hybrid DFT (HSE06) run on Ge₇Mo₃SiTa [Pm], W incorporated on the Mo sublattice (next to 9 Ge), 1 out of 6 finished: DOS near EF (about ±0.4 eV) = 0.167 states/eV per atom
hybrid DFT (HSE06) run on Cu₅S₇Si₂ [P1] finished: DOS near EF (about ±0.4 eV) = 0.334 states/eV per atom
DFT (r2SCAN) run on Al₄N₃P [P3m1], Se incorporated on the P sublattice, 1 out of 4 finished: DOS near EF (about ±0.4 eV) = 0.090 states/eV per atom
r²SCAN+SOC run on AuIn₈La₂ [P4/mmm], Pd incorporated on the Au sublattice, 1 out of 4 finished: DOS near EF (about ±0.4 eV) = 0.417 states/eV per atom
DFT (PBEsol) run on CrRu₂Sn [R3̄m], Ga incorporated on the Sn sublattice, 1 out of 8 finished: DOS near EF (about ±0.4 eV) = 0.659 states/eV per atom, total magnetization of the cell = 0.000 μ_B, maximum spin magnetic moment on a single atom = 2.292 μ_B
DFT (r2SCAN) run on Co₂NiSi₄Ti₂ [P3̄m1], Cu incorporated on the Co sublattice, Cu doping level: 12.5% (remark: doubtful: the average over energy may be far from the value at the Fermi level itself, and can even change the other way) finished: DOS near EF (about ±0.4 eV) = 0.427 states/eV per atom
hybrid DFT (HSE06) run on C₆NbTa₄V [P3̄m1] finished: DOS near EF (about ±0.4 eV) = 0.284 states/eV per atom
DFT (r2SCAN) run on C₂Ge₅Si₆Sn [P1], As incorporated on the Ge sublattice (site 1 of 5), 1 out of 10 finished: DOS near EF (about ±0.4 eV) = 0.130 states/eV per atom
hybrid DFT (HSE06) run on Co2N [Pbcn], neutral Co vacancy, 24-atom cell finished: DOS near EF (about ±0.4 eV) = 0.422 states/eV per atom
r²SCAN+SOC run on Cu₄MgPt [F4̄3m], Ag incorporated on the Mg sublattice, 1 out of 4 finished: DOS near EF (about ±0.4 eV) = 0.348 states/eV per atom
rev-vdW-DF2 run on HfTa3C2As2 [P3m1], neutral C vacancy (next to 3 Hf and 3 Ta), 32-atom cell finished: DOS near EF (about ±0.4 eV) = 0.340 states/eV per atom
DFT (PBEsol) run on ScNi2P2 [I4/mmm], neutral Ni-on-Sc antisite, 25-atom cell finished: DOS near EF (about ±0.4 eV) = 0.444 states/eV per atom
DFT (r2SCAN) run on AlFe₂GaNi₁₂ [I4/mmm] finished: DOS near EF (about ±0.4 eV) = 0.555 states/eV per atom, spin polarization near EF = -46.27 %, maximum spin magnetic moment on a single atom = 3.135 μ_B
DFT (PBEsol) run on PtCo3Rh2Al6 [Amm2] finished: DOS near EF (about ±0.4 eV) = 0.472 states/eV per atom, maximum spin magnetic moment on a single atom = 0.546 μ_B, E_mix (ref. PtCo₅Al₆ and PtRh₅Al₆, both Cmmm) = 16.93 meV atom⁻¹
r²SCAN+SOC run on C₅Ta₂Zr₄ [C2/m], Ge incorporated on the C sublattice (site 2 of 3), 1 out of 15 finished: DOS near EF (about ±0.4 eV) = 0.287 states/eV per atom
r²SCAN+D3(BJ) run on PtSSe₃Ta [P3m1], neutral vacancy on the Se sublattice (site 3 of 3), calculated in a cell of 24 atoms finished: DOS near EF (about ±0.4 eV) = 0.386 states/eV per atom